DFT results

HSE06 hybrid DFT gives Ta substituting for Sn in rutile SnO2 in P42/mnm (1 in 8) an energy of substitution of -2.73 eV.